VP2O7 (space group P-1)
functional: r²SCAN+U
mean Bader atomic volume of vanadium: 6.7 Å3
mean Bader atomic volume of phosphorus: 2.8 Å3
mean Bader atomic volume of oxygen: 15.6 Å3

CsInTe2 (space group C2/c)
functional: r²SCAN+rVV10
mean Bader atomic volume of cesium: 41.7 Å3
mean Bader atomic volume of indium: 24.0 Å3
mean Bader atomic volume of tellurium: 52.6 Å3

NiPdO (space group P4/mmm)
functional: DFT (r2SCAN)
mean Bader atomic volume of nickel: 9.6 Å3
mean Bader atomic volume of palladium: 16.5 Å3
mean Bader atomic volume of oxygen: 8.6 Å3

GdHTe (space group P-6m2)
functional: DFT (r2SCAN)
mean Bader atomic volume of gadolinium: 17.1 Å3
mean Bader atomic volume of hydrogen: 8.5 Å3
mean Bader atomic volume of tellurium: 34.9 Å3

C28H26CuN4O6 (space group P-1)
functional: r²SCAN+rVV10
mean Bader atomic volume of nitrogen: 13.4 Å3
mean Bader atomic volume of hydrogen: 6.0 Å3
mean Bader atomic volume of copper: 12.3 Å3
mean Bader atomic volume of carbon: 9.9 Å3
mean Bader atomic volume of oxygen: 16.1 Å3

RbMnRuAs2 (space group I-4m2)
functional: DFT (r2SCAN)
mean Bader atomic volume of rubidium: 26.3 Å3
mean Bader atomic volume of manganese: 12.4 Å3
mean Bader atomic volume of ruthenium: 19.6 Å3
mean Bader atomic volume of arsenic: 27.5 Å3

ZnTi2(PO4)3 (space group R-3c)
functional: r²SCAN+U
mean Bader atomic volume of zinc: 10.2 Å3
mean Bader atomic volume of titanium: 7.3 Å3
mean Bader atomic volume of phosphorus: 2.8 Å3
mean Bader atomic volume of oxygen: 15.3 Å3

YCuBi2 (space group P4/nmm)
functional: r²SCAN+rVV10
mean Bader atomic volume of yttrium: 17.0 Å3
mean Bader atomic volume of copper: 16.2 Å3
mean Bader atomic volume of bismuth: 31.9 Å3

TiCoSi (space group Pnma)
functional: DFT (r2SCAN)
mean Bader atomic volume of titanium: 9.8 Å3
mean Bader atomic volume of cobalt: 13.6 Å3
mean Bader atomic volume of silicon: 15.2 Å3

MgSn2O5 (space group Cmcm)
functional: DFT (r2SCAN)
mean Bader atomic volume of magnesium: 4.9 Å3
mean Bader atomic volume of tin: 10.5 Å3
mean Bader atomic volume of oxygen: 15.5 Å3

Ca2InBi3 (space group C2/c)
functional: r²SCAN+rVV10
mean Bader atomic volume of calcium: 15.3 Å3
mean Bader atomic volume of indium: 29.2 Å3
mean Bader atomic volume of bismuth: 40.0 Å3

Na2YCl5 (space group Cmcm)
functional: r²SCAN+rVV10
mean Bader atomic volume of sodium: 9.5 Å3
mean Bader atomic volume of yttrium: 14.2 Å3
mean Bader atomic volume of chlorine: 36.0 Å3